Simulation summary

PBEsol gives PNO (Cc) (under biaxial strain of +1% in the (001) plane) a mean atomic volume of 12.9 Å³ per atom.
WC predicts that ScAlGa (Cmcm) has an average DOS within approximately ±0.2 eV of the Fermi level of 0.519 states/eV per atom.
rMGGAC gives SnGeSi4 (P3m1) a directional harmonic mean hole mass ⟨1/mh*⟩⁻¹ of 0.220 mₑ.
PET-OMAD-S (machine-learned potential) gives CsCd4As3 (P4/mmm) a Tr(κL)/3 at room temperature of 0.653 W m⁻¹ K⁻¹, a lattice thermal conductivity perpendicular to the c axis at room temperature of 0.827 W m⁻¹ K⁻¹, a c-axis component of the lattice thermal conductivity tensor at room temperature of 0.305 W m⁻¹ K⁻¹ and a directionally averaged lattice thermal conductivity at room temperature without isotope scattering of 0.654 W m⁻¹ K⁻¹.
HSE06 predicts that ordered Zn0.5Hg0.5Te (P3m1) (under biaxial strain of +3% in the (11-20) plane) has a calculated VBM–CBM gap of 0.39 eV.
PBEsol predicts that VFe4AlSi2 (R-3m) (-0.75% biaxial strain in the (10-10) plane) has a calculated direct band gap of 0.293 eV.
PBEsol gives V2MoFe (Fm-3m) (remark: doubtful) a mean Fermi speed of 2.345 10⁵ m/s.
r²SCAN gives GeSn4C (Cm) (3 GPa) (remark: without LO-TO splitting) a maximum zone-center phonon frequency (no LO-TO splitting) of 623 1/cm.
r²SCAN predicts that Si3Ge4 (R-3m) has a mean atomic volume of 21.5 Å³ per atom.
HSE06 predicts that NiCuGa2 (I-4m2) has a θD from the mean sound velocity of 313.3 K.
PBEsol predicts that Ti3SnC (Pm-3m) has a formation enthalpy of -0.67 eV/atom.
HSE06 predicts that WTiSiGe (Pmm2) (remark: doubtful: it includes the strain energy of another functional's geometry) has a formation enthalpy of -0.21 eV/atom.